Computed values

We ran rev-vdW-DF2 on the reaction Mo(N(CH3)2)4(g) → Mo(s) + 4 HCN(g) + 4 H2(g) + 4 CH3(g) (remark: this method missed its lab check, putting depositions too far uphill) and found that its ΔE_elec of reaction is 13.48 eV, its Gibbs reaction energy at 200 °C, all gases at 1 bar each is 4.02 eV, its Gibbs reaction energy at 300 °C, all gases at 1 bar each is 2.40 eV and its Gibbs reaction energy at 400 °C, all gases at 1 bar each is 0.77 eV.
When O vacancy with added S near the amorphous Al₂O₃/amorphous InGaZnO₄ interface (d_int = 1.2 Å (in a-Al₂O₃, from interface #1)) is calculated with DFT-r2SCAN (remark: one site in one model; one charge is only metastable; the glass itself may hold the carrier; the same calculation in HSE06 missed its lab check), the +2/0 trap level above the valence band edge of amorphous InGaZnO₄ is 0.28 eV and the +1/0 trap level above the valence band edge of amorphous InGaZnO₄ is 0.05 eV.
When substitutional N on an O site with added H near the amorphous HfO₂/amorphous InGaZn₄O₇ interface (d_int = 6.7 Å (in a-InGaZn₄O₇, from interface #1)) is calculated with DFT-HSE06 (remark: one site in one model; not checked against measurements), the H dissociation energy to interstitial H 5.8 Å into a-InGaZn₄O₇, EF at the CBM of a-InGaZn₄O₇ is 1.10 eV.
When a free-standing 0.84 nm thick (100) film of PtSi (Pnma) (12 atomic layers, both faces Si-terminated and cut 0.96 Å above the next Pt layer) is calculated with DFT-r2SCAN (remark: this method missed its lab check on elements' work functions), the WF is 5.00 eV.